Relaxed structures from a DFT study of interstitial O near the interface of amorphous Al2O3 on β-Ga2O3(-201)

They can include metastable forms and reference structures, such as a clean host or a free molecule. Learned potentials proposed many of the starting structures, and made any amorphous part.

A periodic cell (Al48Ga60O163, charge -2), relaxed in r2SCAN:
271
Lattice="10.5862 0 0 0.3246 10.5813 0 0 0 25.3893" pbc="T T T"
Al 0.5 9.913 0.024
Ga 6.007 8.652 0.069
Ga 3.727 6.638 0.202
Ga 9.911 2.252 0.339
Ga 7.868 0.098 0.408
Ga 1.732 4.202 0.47
O 3.418 4.832 0.85
O 5.498 6.908 0.773
O 7.62 9.047 1.041
O 1.014 2.647 1.12
O 0.449 5.498 1.094
O 4.799 9.922 1.105
O 9.628 0.433 1.179
O 3.917 1.887 1.242
O 6.244 3.983 1.167
O 8.432 6.094 1.165
O 6.677 1.389 1.277
O 2.658 7.654 1.299
O 10.522 8.457 1.323
O 1.885 10.399 1.328
O 8.851 3.33 1.469
Ga 6.487 5.849 2.019
Ga 4.375 3.725 2.096
Ga 2.108 1.564 2.237
Ga 1.075 7.151 2.25
Ga 8.719 7.989 2.171
Ga 3.254 9.244 2.159
Ga 5.105 0.749 2.411
Ga 7.295 2.854 2.492
Ga 9.405 4.909 2.492
Ga 10.869 10.074 2.627
O 4.973 5.277 3.139
O 2.797 3.172 3.184
O 7.152 7.323 3.157
O 3.345 0.354 3.3
O 5.528 2.492 3.342
O 9.917 6.679 3.267
O 7.685 4.607 3.371
O 2.102 5.993 3.439
O 4.318 8.152 3.421
O 1.512 8.796 3.415
O 0.654 1.038 3.5
O 9.283 9.406 3.457
O 6.478 10.216 3.522
O 8.346 1.722 3.619
O 10.551 3.898 3.59
Ga 3.813 6.462 3.964
Ga 6.017 8.493 4.02
Ga 1.69 4.321 4.085
Ga 7.819 0.055 4.165
Ga 10.032 2.229 4.151
Ga 9.757 6.859 5.135
Ga 3.196 0.497 5.157
Ga 5.382 2.622 5.201
Ga 7.566 4.744 5.218
Ga 1.382 8.93 5.254
O 4.9 0.931 5.715
O 9.273 5.181 5.732
O 0.857 7.248 5.738
O 3.073 9.404 5.743
O 7.082 3.054 5.752
O 4.229 3.819 5.945
O 1.507 4.463 5.946
O 3.679 6.576 5.868
O 8.602 8.027 5.948
O 5.868 8.673 5.9
O 7.686 0.226 6
O 2.067 1.695 5.968
O 9.876 2.367 5.998
O 6.411 5.935 5.952
O 10.784 10.143 5.973
Ga 4.104 8.318 6.938
Ga 0.496 1.114 6.99
Ga 8.105 2.003 7.02
Ga 2.686 3.229 6.995
Ga 10.291 4.118 6.996
Ga 4.862 5.352 6.966
Ga 1.905 6.204 6.961
Ga 7.054 7.457 6.98
Ga 9.227 9.563 6.999
Ga 6.256 10.453 6.976
O 2.528 7.754 7.944
O 9.307 0.753 8.002
O 6.545 1.418 8.001
O 0.917 2.879 7.998
O 8.731 3.549 8.016
O 3.116 5.002 7.996
O 0.352 5.633 8.007
O 5.279 7.093 7.987
O 7.45 9.197 7.992
O 4.708 9.865 7.961
O 1.538 0.027 8.18
O 3.741 2.162 8.201
O 5.907 4.282 8.218
O 8.086 6.379 8.22
O 10.276 8.476 8.187
Ga 3.229 0.48 8.742
Ga 5.416 2.612 8.824
Ga 9.776 6.816 8.804
Ga 1.377 8.931 8.762
Ga 7.581 4.723 8.851
Ga 9.151 0.901 9.87
Ga 0.752 3.038 9.868
Ga 2.984 5.14 9.877
Ga 5.165 7.217 9.868
Ga 7.317 9.354 9.866
O 9.038 9.763 10.348
O 0.276 1.337 10.371
O 2.471 3.452 10.371
O 6.857 7.662 10.419
O 4.677 5.551 10.454
O 3.056 0.616 10.578
O 8.002 2.123 10.61
O 10.177 4.227 10.635
O 3.981 8.42 10.586
O 1.229 9.062 10.601
O 6.141 10.575 10.56
O 5.285 2.767 10.674
O 7.455 4.875 10.708
O 1.806 6.321 10.652
O 9.649 6.966 10.658
Ga 1.319 0.28 11.602
Ga 3.481 2.41 11.642
Ga 10.054 8.719 11.645
Ga 4.604 9.974 11.591
Ga 6.454 1.526 11.692
Ga 8.633 3.628 11.724
Ga 0.237 5.746 11.698
Ga 7.868 6.61 11.734
Ga 2.424 7.866 11.651
Ga 5.706 4.486 11.805
O 7.573 0.338 12.645
O 4.605 1.123 12.61
O 1.929 1.825 12.61
O 2.828 9.601 12.619
O 10.693 10.259 12.591
O 4.087 3.942 12.662
O 6.298 6.066 12.722
O 8.507 8.153 12.669
O 9.719 2.539 12.838
O 6.954 3.247 12.816
O 1.283 4.66 12.845
O 9.107 5.396 12.785
O 0.652 7.535 12.765
O 5.662 8.896 12.803
O 3.439 6.847 12.931
Ga 9.198 0.858 13.345
Ga 7.34 9.354 13.411
Ga 0.792 2.998 13.469
Ga 2.941 5.153 13.464
Ga 5.129 7.272 13.485
Al 4.537 1.147 14.419
Al 2.696 9.767 14.385
O 6.214 1.425 14.601
Al 9.165 5.47 14.613
Al 0.491 7.69 14.587
Al 6.955 3.112 14.804
O 4.364 10.085 14.87
O 1.265 0.354 15.051
O 8.919 0.841 15.117
O 0.195 6.025 15.092
O 2.076 8.297 15.13
O 8.669 3.872 15.161
O 5.692 4.423 15.222
O 3.512 2.305 15.334
O 0.788 3.073 15.296
O 2.928 5.107 15.264
O 7.992 6.627 15.315
O 5.32 7.293 15.331
O 7.22 9.389 15.254
O 9.909 8.764 15.435
Al 6.429 5.943 15.901
Al 7.12 0.616 16.026
Al 1.816 1.758 15.995
Al 4.06 3.89 16.108
Al 5.476 9.009 16.147
Al 10.31 10.442 16.224
Al 8.398 8.184 16.356
O 7.162 2.368 16.46
Al 9.732 3.08 16.547
Al 1.418 5.257 16.48
Al 2.241 8.424 16.936
O 5.524 0.077 16.995
O 0.076 1.477 17.077
O 3.867 9.069 17.223
O 10.615 4.468 17.313
O 1.495 6.889 17.341
O 6.72 8.112 17.335
O 8.642 10.461 17.28
O 2.677 4.239 17.412
O 7 5.215 17.435
O 0.964 9.591 17.404
O 2.558 1.084 17.535
O 5.049 3.566 17.69
O 9.258 7.268 17.748
Al 4.02 0.154 17.903
Al 6.935 3.327 17.901
O 8.774 3.136 18.123
Al 1.014 0.521 18.277
Al 8.011 6.21 18.458
Al 3.788 4.183 18.735
Al 0.343 7.365 18.748
Al 7.834 0.638 18.88
Al 9.995 4.203 19.016
O 6.607 1.939 19.102
Al 6.515 8.494 19.079
O 4.34 0.522 19.649
O 0.391 5.769 19.631
O 2.126 7.983 19.639
O 8.58 5.132 19.725
O 4.191 5.619 19.663
O 7.174 7.06 19.739
O 4.819 8.507 19.654
O 7.517 9.758 19.727
O 1.177 0.229 19.943
O 0.393 2.951 19.944
O 10.327 8.613 19.904
O 9.165 0.681 19.967
O 3.469 3.001 20.011
Al 3.631 7.241 20.102
Al 5.214 2.107 20.24
Al 1.913 3.123 20.82
Al 1.25 9.14 20.843
Al 9.062 9.564 20.843
Al 4.389 9.807 20.81
Al 10.548 1.315 20.92
O 5.82 3.717 20.965
Al 8.08 6.3 21.154
Al 5.094 5.329 21.318
Al 0.423 5.826 21.367
O 1.753 4.664 21.753
O 4.201 6.916 21.769
O 8.697 7.919 21.822
O 2.926 9.484 21.795
O 10.655 10.228 21.94
O 5.461 1.477 21.95
O 1.608 1.849 21.963
O 0.994 7.357 22.033
O 9.431 5.237 22.072
O 6.526 6.165 22.052
O 5.564 9.332 22.058
O 9.522 2.177 22.299
O 8.189 10.456 22.354
Al 6.198 0.059 22.728
Al 5.671 3.149 22.747
Al 5.615 7.621 22.749
O 4.385 4.455 22.809
Al 8.983 3.728 22.954
Al 9.315 0.588 23.214
Al 2.735 4.723 23.219
O 7.262 3.673 23.515
Al 8.696 8.233 23.558
Al 3.167 9.388 23.564
Al 1.779 1.696 23.675
Al 1.047 7.359 23.755
O 6.99 7.958 23.955
O 3.099 0.516 24.112
O 2.134 3.369 24.196
O 2.268 6.115 24.245
O 4.351 8.144 24.185
O 9.938 7.019 24.26
O 1.603 8.929 24.306
O 0.286 1.001 24.379
O 5.31 2.404 24.399
O 9.469 9.667 24.397
O 9.814 4.05 24.526
O 6.23 10.482 24.493
O 8.286 1.626 24.702
Al 4.532 0.961 25.139
Al 6.859 2.847 25.142
Al 9.644 5.636 25.304

A periodic cell (Al48Ga60O163, charge -1, net moment 1 μB), relaxed in r2SCAN:
271
Lattice="10.5862 0 0 0.3246 10.5813 0 0 0 25.3893" pbc="T T T"
Ga 5.987 8.676 0.127
Al 0.518 9.902 0.08
Ga 3.687 6.665 0.217
Ga 9.905 2.245 0.39
Ga 1.694 4.252 0.448
Ga 7.889 0.128 0.495
O 3.389 4.858 0.839
O 5.461 6.938 0.798
O 1.005 2.688 1.124
O 0.405 5.531 1.093
O 7.61 9.071 1.073
O 4.773 9.937 1.138
O 3.893 1.904 1.247
O 6.218 4 1.164
O 8.396 6.136 1.18
O 9.625 0.476 1.254
O 6.663 1.413 1.289
O 2.632 7.683 1.313
O 1.877 10.419 1.348
O 8.832 3.372 1.445
O 10.516 8.484 1.355
Ga 6.471 5.879 2.027
Ga 4.354 3.756 2.09
Ga 2.098 1.599 2.249
Ga 8.707 8.011 2.203
Ga 3.237 9.265 2.19
Ga 1.059 7.175 2.265
Ga 5.084 0.78 2.43
Ga 7.28 2.892 2.495
Ga 9.398 4.94 2.482
Ga 10.866 10.101 2.675
O 4.957 5.3 3.137
O 2.79 3.201 3.187
O 7.136 7.348 3.177
O 3.335 0.385 3.315
O 5.516 2.521 3.342
O 9.905 6.707 3.276
O 7.675 4.636 3.363
O 2.089 6.019 3.441
O 4.306 8.178 3.436
O 1.512 8.824 3.437
O 0.656 1.075 3.518
O 9.272 9.433 3.482
O 6.469 10.248 3.527
O 8.336 1.759 3.616
O 10.537 3.927 3.583
Ga 3.801 6.485 3.964
Ga 6.005 8.526 4.027
Ga 1.677 4.347 4.081
Ga 7.807 0.094 4.168
Ga 10.022 2.262 4.154
Ga 9.754 6.89 5.141
Ga 3.196 0.532 5.166
Ga 5.379 2.656 5.198
Ga 7.561 4.778 5.21
Ga 1.389 8.958 5.274
O 4.9 0.966 5.722
O 9.266 5.212 5.73
O 0.852 7.279 5.746
O 7.076 3.09 5.751
O 3.076 9.441 5.758
O 4.223 3.852 5.936
O 1.498 4.493 5.94
O 6.408 5.972 5.94
O 3.672 6.609 5.866
O 8.605 8.065 5.949
O 5.867 8.713 5.904
O 7.688 0.266 6.002
O 2.064 1.729 5.966
O 9.873 2.399 5.998
O 10.791 10.177 5.978
Ga 4.855 5.388 6.946
Ga 4.107 8.355 6.941
Ga 0.503 1.146 6.989
Ga 8.107 2.037 7.012
Ga 2.682 3.262 6.982
Ga 10.291 4.15 6.986
Ga 1.905 6.235 6.956
Ga 7.054 7.496 6.965
Ga 9.231 9.6 6.992
Ga 6.258 10.489 6.976
O 2.53 7.786 7.944
O 9.316 0.788 7.997
O 6.549 1.453 8.003
O 0.919 2.911 7.989
O 8.732 3.58 8.01
O 3.111 5.031 7.983
O 0.352 5.666 8
O 5.28 7.127 7.972
O 7.458 9.236 7.987
O 4.72 9.896 7.974
O 1.548 0.067 8.195
O 3.732 2.194 8.195
O 5.897 4.324 8.201
O 8.089 6.424 8.202
O 10.278 8.526 8.196
Ga 3.242 0.511 8.752
Ga 5.407 2.652 8.791
Ga 7.577 4.767 8.805
Ga 9.78 6.858 8.781
Ga 1.386 8.967 8.761
Ga 0.774 3.068 9.849
Ga 5.164 7.264 9.841
Ga 9.176 0.936 9.854
Ga 2.975 5.171 9.855
Ga 7.33 9.388 9.852
O 0.295 1.374 10.372
O 2.484 3.484 10.377
O 4.668 5.597 10.427
O 6.858 7.699 10.399
O 9.03 9.824 10.38
O 5.83 0.021 10.566
O 3.104 0.651 10.599
O 8.011 2.143 10.602
O 5.278 2.795 10.646
O 10.194 4.27 10.597
O 1.811 6.374 10.614
O 9.656 7.021 10.635
O 3.99 8.459 10.576
O 1.243 9.107 10.606
O 7.453 4.916 10.663
Ga 1.339 0.298 11.6
Ga 6.453 1.551 11.635
Ga 3.518 2.43 11.646
Ga 8.643 3.686 11.646
Ga 2.444 7.891 11.634
Ga 10.067 8.757 11.643
Ga 4.626 10.001 11.602
Ga 5.687 4.547 11.724
Ga 0.244 5.801 11.654
Ga 7.871 6.66 11.7
O 1.963 1.837 12.586
O 8.509 8.203 12.642
O 2.861 9.614 12.62
O 10.685 10.31 12.578
O 4.697 1.178 12.685
O 6.919 3.314 12.733
O 4.106 3.977 12.653
O 9.11 5.46 12.732
O 6.307 6.094 12.695
O 7.495 0.441 12.76
O 9.708 2.596 12.774
O 1.301 4.72 12.789
O 0.672 7.56 12.757
O 5.675 8.918 12.785
O 3.448 6.869 12.923
Ga 9.181 0.921 13.285
Ga 0.811 3.045 13.334
Ga 7.343 9.371 13.417
Ga 2.951 5.177 13.454
Ga 5.142 7.299 13.464
Al 2.78 9.719 14.389
Al 4.632 1.204 14.503
Al 6.895 3.369 14.562
Al 9.12 5.557 14.556
Al 0.54 7.662 14.578
O 6.26 1.742 14.92
O 4.422 10.132 14.881
O 1.298 0.277 15.006
O 8.573 3.927 14.978
O 9.016 0.955 15.095
O 0.781 3.054 15.142
O 10.76 5.999 15.088
O 5.665 4.534 15.205
O 2.127 8.261 15.153
O 7.204 9.503 15.241
O 3.51 2.317 15.346
O 2.882 5.082 15.258
O 7.987 6.714 15.289
O 5.297 7.388 15.306
O 9.953 8.775 15.345
Al 6.418 6.098 15.908
Al 1.814 1.736 15.956
Al 10.523 10.395 16.018
Al 7.234 0.706 16.123
Al 9.624 2.81 16.125
Al 4.053 3.908 16.092
Al 5.5 9.088 16.17
Al 1.344 5.172 16.433
Al 8.423 8.37 16.435
O 0.149 1.454 16.788
O 7.878 2.388 16.837
O 5.514 0.185 16.992
Al 2.251 8.394 16.978
O 10.472 4.179 17.187
O 8.628 10.204 17.203
O 1.448 6.829 17.336
O 6.701 8.106 17.331
O 3.875 9.092 17.253
O 2.655 4.221 17.428
O 6.917 5.269 17.373
O 0.954 9.57 17.401
O 2.47 1.092 17.57
O 5.087 3.503 17.662
O 9.271 7.218 17.706
Al 3.975 0.199 17.899
Al 6.974 3.397 18.029
Al 0.774 0.587 18.304
Al 8.203 5.931 18.351
O 9.656 1.319 18.643
Al 3.807 4.099 18.726
Al 0.283 7.39 18.704
Al 7.998 0.541 18.9
Al 10.185 4.019 18.924
O 8.438 4.239 18.959
O 6.709 1.887 19.107
Al 6.635 8.262 19.107
O 10.661 5.721 19.558
O 2.102 7.904 19.627
O 4.38 0.443 19.654
O 4.176 5.543 19.672
O 7.465 6.768 19.725
O 4.927 8.32 19.712
O 7.595 9.584 19.717
O 10.303 8.595 19.929
O 1.094 0.185 19.966
O 0.485 2.936 19.99
O 3.524 2.924 20.016
Al 3.606 7.163 20.119
Al 5.305 2.027 20.243
O 8.913 0.65 20.444
Al 1.246 9.122 20.839
Al 4.433 9.702 20.775
Al 1.992 3.047 20.865
Al 9.039 9.473 20.95
Al 10.548 1.248 21.015
O 5.848 3.689 20.972
Al 5.035 5.264 21.336
Al 0.34 5.759 21.304
Al 7.988 6.403 21.39
O 1.711 4.644 21.701
O 4.097 6.832 21.81
O 2.939 9.415 21.759
O 9.253 5.16 21.851
O 8.675 7.917 21.921
O 5.533 1.43 21.956
O 1.622 1.793 22
O 0.916 7.263 22.001
O 6.412 6.192 22.096
O 5.548 9.286 22.083
O 10.689 10.147 22.058
O 9.561 2.162 22.39
O 8.176 10.275 22.567
Al 6.17 0.005 22.791
Al 5.649 3.099 22.756
O 4.315 4.365 22.773
Al 5.495 7.609 22.828
Al 8.927 3.704 22.956
Al 2.681 4.747 23.194
Al 9.327 0.568 23.3
O 7.22 3.662 23.519
Al 3.115 9.386 23.549
Al 8.615 8.379 23.636
Al 1.76 1.703 23.721
Al 0.976 7.356 23.726
O 6.927 7.953 23.998
O 3.067 0.502 24.122
O 2.084 3.395 24.181
O 2.199 6.114 24.241
O 9.864 7.068 24.245
O 4.276 8.128 24.194
O 1.564 8.914 24.297
O 0.283 1.004 24.442
O 5.286 2.379 24.405
O 9.773 4.159 24.46
O 9.483 9.698 24.528
O 6.162 10.461 24.53
O 8.28 1.637 24.736
Al 4.489 0.949 25.162
Al 6.829 2.84 25.161
Al 9.593 5.695 25.303

A periodic cell (Al48Ga60O163), relaxed in r2SCAN:
271
Lattice="10.5862 0 0 0.3246 10.5813 0 0 0 25.3893" pbc="T T T"
Al 0.445 9.972 0.04
Ga 5.948 8.713 0.138
Ga 3.662 6.681 0.222
Ga 7.813 0.172 0.429
Ga 9.864 2.277 0.361
Ga 1.673 4.252 0.479
O 3.364 4.877 0.831
O 5.432 6.963 0.784
O 7.591 9.1 1.041
O 0.967 2.688 1.109
O 0.385 5.54 1.087
O 4.75 9.971 1.115
O 9.578 0.492 1.192
O 6.196 4.044 1.174
O 8.375 6.158 1.171
O 6.639 1.455 1.278
O 3.87 1.933 1.252
O 2.596 7.713 1.29
O 10.476 8.513 1.315
O 1.837 10.45 1.324
O 8.795 3.408 1.412
Ga 6.443 5.902 2.02
Ga 4.332 3.778 2.095
Ga 2.068 1.613 2.245
Ga 8.679 8.041 2.188
Ga 3.204 9.29 2.174
Ga 1.03 7.202 2.253
Ga 5.063 0.803 2.425
Ga 7.261 2.912 2.496
Ga 9.371 4.961 2.485
Ga 10.834 10.123 2.64
O 4.933 5.322 3.13
O 2.757 3.224 3.167
O 7.111 7.371 3.153
O 3.312 0.394 3.305
O 5.499 2.534 3.345
O 9.888 6.726 3.265
O 7.664 4.645 3.37
O 2.067 6.039 3.428
O 4.281 8.195 3.419
O 1.484 8.841 3.412
O 0.624 1.085 3.498
O 9.251 9.455 3.459
O 6.449 10.262 3.514
O 8.323 1.773 3.602
O 10.516 3.937 3.571
Ga 3.778 6.503 3.96
Ga 5.981 8.54 4.018
Ga 1.654 4.367 4.075
Ga 7.788 0.109 4.159
Ga 10.006 2.273 4.155
Ga 9.761 6.873 5.138
Ga 3.203 0.511 5.163
Ga 5.388 2.637 5.205
Ga 7.57 4.757 5.22
Ga 1.389 8.945 5.255
O 4.906 0.946 5.722
O 9.276 5.196 5.732
O 0.861 7.265 5.738
O 3.079 9.419 5.749
O 7.086 3.068 5.759
O 4.232 3.831 5.938
O 1.503 4.476 5.937
O 6.414 5.95 5.942
O 3.674 6.593 5.864
O 8.612 8.045 5.946
O 5.868 8.698 5.9
O 7.694 0.25 6
O 2.072 1.707 5.964
O 9.881 2.382 6.002
O 10.8 10.159 5.978
Ga 4.864 5.365 6.942
Ga 4.11 8.336 6.941
Ga 0.515 1.123 6.985
Ga 8.117 2.012 7.023
Ga 2.694 3.238 6.974
Ga 10.302 4.127 6.991
Ga 1.912 6.216 6.956
Ga 7.061 7.473 6.957
Ga 9.241 9.577 6.983
Ga 6.265 10.468 6.978
O 2.538 7.763 7.944
O 9.331 0.76 8.005
O 6.561 1.424 8.013
O 0.937 2.883 7.993
O 8.746 3.554 8.017
O 3.124 5 7.982
O 0.363 5.642 7.996
O 5.288 7.101 7.971
O 7.469 9.209 7.986
O 4.729 9.873 7.979
O 1.56 0.048 8.206
O 3.742 2.173 8.205
O 5.906 4.298 8.21
O 8.093 6.399 8.205
O 10.283 8.505 8.201
Ga 3.255 0.489 8.758
Ga 5.421 2.625 8.8
Ga 7.589 4.738 8.807
Ga 9.789 6.83 8.771
Ga 1.394 8.944 8.755
Ga 5.19 7.209 9.838
Ga 7.362 9.329 9.848
Ga 9.216 0.879 9.865
Ga 0.821 3.004 9.853
Ga 3.019 5.101 9.853
O 0.335 1.316 10.396
O 2.524 3.422 10.407
O 4.706 5.54 10.438
O 6.882 7.643 10.406
O 9.057 9.77 10.398
O 3.149 0.61 10.619
O 8.057 2.079 10.632
O 10.238 4.193 10.614
O 1.851 6.295 10.61
O 9.687 6.949 10.631
O 4.014 8.405 10.574
O 1.273 9.058 10.609
O 6.207 10.537 10.611
O 5.322 2.737 10.665
O 7.493 4.845 10.675
Ga 1.371 0.24 11.62
Ga 0.293 5.719 11.639
Ga 2.476 7.825 11.614
Ga 10.105 8.695 11.639
Ga 4.65 9.942 11.6
Ga 6.507 1.491 11.658
Ga 3.565 2.367 11.676
Ga 8.697 3.61 11.662
Ga 5.731 4.478 11.729
Ga 7.915 6.58 11.684
O 2.018 1.761 12.641
O 8.546 8.122 12.627
O 2.896 9.567 12.636
O 10.725 10.241 12.608
O 4.771 1.134 12.734
O 4.159 3.911 12.678
O 9.154 5.375 12.741
O 6.356 6.02 12.704
O 0.731 7.468 12.71
O 7.549 0.398 12.827
O 9.757 2.524 12.815
O 6.961 3.232 12.769
O 1.332 4.637 12.825
O 5.675 8.849 12.783
O 3.477 6.793 12.905
Ga 7.362 9.296 13.335
Ga 9.247 0.852 13.362
Ga 0.856 2.963 13.376
Ga 5.169 7.215 13.438
Ga 2.992 5.107 13.453
Al 2.816 9.696 14.404
Al 4.724 1.152 14.546
Al 0.648 7.552 14.508
Al 6.958 3.271 14.588
Al 9.186 5.445 14.555
O 4.465 10.096 14.932
O 8.638 3.82 15.018
O 1.322 0.199 15.121
O 6.366 1.644 15.086
O 0.245 5.906 15.074
O 2.221 8.173 15.103
O 9.1 0.96 15.189
O 0.815 2.905 15.215
O 10.062 8.638 15.225
O 7.187 9.354 15.162
O 5.742 4.439 15.254
O 2.933 5.024 15.265
O 8.045 6.588 15.311
O 5.318 7.277 15.285
O 3.582 2.258 15.388
Al 6.446 6.026 15.924
Al 1.89 1.651 16.003
Al 7.299 0.321 16.097
Al 4.087 3.866 16.114
Al 5.537 8.935 16.147
Al 10.46 10.235 16.131
Al 9.772 2.767 16.184
Al 8.566 8.149 16.339
Al 1.378 5.134 16.443
Al 2.343 8.257 16.903
O 8.85 9.806 17.002
O 0.126 1.35 17.095
O 8.045 2.769 17.143
O 5.964 10.535 17.092
O 10.492 4.186 17.202
O 3.938 8.957 17.24
O 1.539 6.748 17.346
O 6.747 7.984 17.312
O 7.982 1.355 17.415
O 2.615 4.131 17.416
O 1.039 9.387 17.428
O 2.613 0.948 17.538
O 6.895 5.32 17.472
O 5.054 3.614 17.731
O 9.376 7.127 17.678
Al 4.086 0.044 17.927
Al 1.059 0.374 18.252
Al 6.863 3.649 18.274
Al 8.183 6.058 18.403
Al 3.726 4.186 18.74
Al 0.355 7.465 18.684
Al 10.182 4.185 18.936
Al 7.622 0.76 19.083
O 8.436 4.421 19.122
Al 6.603 8.358 19.056
O 6.525 2.133 19.291
O 10.749 5.793 19.578
O 2.068 7.961 19.635
O 4.342 0.503 19.669
O 4.112 5.625 19.675
O 7.472 6.941 19.744
O 4.898 8.43 19.692
O 7.479 9.735 19.704
O 1.098 0.207 19.939
O 0.393 2.937 19.895
O 10.262 8.62 19.923
O 9.074 0.75 19.984
O 3.405 3.011 20.027
Al 3.587 7.256 20.099
Al 5.071 2.166 20.335
Al 4.392 9.778 20.813
Al 10.503 1.32 20.919
Al 1.862 3.135 20.851
Al 1.192 9.143 20.866
Al 9.036 9.642 20.88
O 5.723 3.813 21.017
Al 0.306 5.884 21.324
Al 4.968 5.389 21.379
Al 7.961 6.563 21.406
O 1.624 4.708 21.722
O 4.068 6.961 21.79
O 2.887 9.492 21.774
O 9.22 5.311 21.864
O 8.62 8.097 21.948
O 10.579 10.277 21.942
O 5.335 1.549 22.007
O 1.545 1.858 21.965
O 0.885 7.389 22.019
O 6.38 6.303 22.082
O 5.522 9.384 22.098
O 7.783 0.035 22.329
O 9.48 2.262 22.266
Al 6.127 0.142 22.766
Al 5.573 3.22 22.803
O 4.263 4.512 22.838
Al 5.467 7.71 22.835
Al 8.877 3.793 22.911
Al 9.232 0.692 23.228
Al 2.606 4.794 23.218
O 7.178 3.753 23.509
Al 3.084 9.452 23.565
Al 1.713 1.749 23.69
Al 8.604 8.329 23.699
Al 0.958 7.419 23.753
O 6.894 8.008 24.006
O 3.038 0.572 24.114
O 2.036 3.429 24.18
O 2.164 6.179 24.24
O 4.249 8.202 24.196
O 9.846 7.082 24.258
O 1.509 8.997 24.275
O 0.217 1.06 24.375
O 5.256 2.47 24.434
O 9.742 4.186 24.421
O 9.389 9.768 24.414
O 6.179 10.545 24.518
O 8.241 1.704 24.693
Al 4.473 1.015 25.155
Al 6.817 2.917 25.163
Al 9.573 5.692 25.309
